Na$_{2}$SrPbBr$_{6}$ in No. 146 / hybrid DFT (HSE06) / calculated least direct gap 4.83 eV / calculated band gap with spin-orbit coupling 4.02 eV / calculated least direct gap with spin-orbit coupling 4.08 eV
Na3YI6 in C2 / hybrid DFT (HSE06) / calculated least direct gap 4.31 eV / calculated band gap with spin-orbit coupling 3.89 eV / calculated least direct gap with spin-orbit coupling 4.12 eV
NaPa(AsO$_{4}$)$_{2}$ in No. 119 / hybrid DFT (HSE06) / calculated least direct gap 4.74 eV / calculated band gap with spin-orbit coupling 4.50 eV / calculated least direct gap with spin-orbit coupling 4.58 eV
BiGaAl$_{2}$O$_{6}$ in No. 15 / hybrid DFT (HSE06) / calculated least direct gap 4.14 eV / calculated band gap with spin-orbit coupling 3.55 eV / calculated least direct gap with spin-orbit coupling 3.61 eV
Ca$_{2}$YbSbBr$_{3}$ in No. 123 / hybrid DFT (HSE06) / calculated least direct gap 1.85 eV / calculated band gap with spin-orbit coupling 1.57 eV / calculated least direct gap with spin-orbit coupling 1.57 eV
selenium disulphide in No. 5 / hybrid DFT (HSE06) / calculated least direct gap 2.70 eV / calculated band gap with spin-orbit coupling 2.28 eV
Pa2O5H2 in Cmmm / hybrid DFT (HSE06) / calculated least direct gap 4.33 eV / calculated band gap with spin-orbit coupling 3.85 eV / calculated least direct gap with spin-orbit coupling 3.91 eV
C$_{9}$H$_{6}$BrClO in No. 14 / hybrid DFT (HSE06) / calculated least direct gap 3.74 eV / calculated band gap with spin-orbit coupling 3.70 eV
CsCo$_{2}$PdCl$_{8}$ in No. 148 / hybrid DFT (HSE06) / calculated least direct gap 1.47 eV
CsFePuS3 in P21/m / hybrid DFT (HSE06) / calculated least direct gap 1.78 eV
Li$_{2}$PuO$_{4}$ in No. 62 / hybrid DFT (HSE06) / calculated least direct gap 2.20 eV
MnNp$_{2}$Cl$_{8}$ in No. 12 / hybrid DFT (HSE06) / calculated least direct gap 3.36 eV
NaCa2PuTe4 in P2/m / hybrid DFT (HSE06) / calculated least direct gap 1.53 eV
K$_{3}$La$_{2}$BiS$_{6}$ in No. 12 / hybrid DFT (HSE06) / calculated least direct gap 3.79 eV / calculated band gap with spin-orbit coupling 3.17 eV / calculated least direct gap with spin-orbit coupling 3.20 eV
K$_{4}$ThMo$_{4}$O$_{16}$ in No. 88 / hybrid DFT (HSE06) / calculated least direct gap 5.57 eV / calculated band gap with spin-orbit coupling 5.54 eV / calculated least direct gap with spin-orbit coupling 5.54 eV
CsRbSnF$_{4}$ in No. 107 / r2SCAN+rVV10 / calculated least direct gap 4.12 eV / calculated band gap with spin-orbit coupling 3.81 eV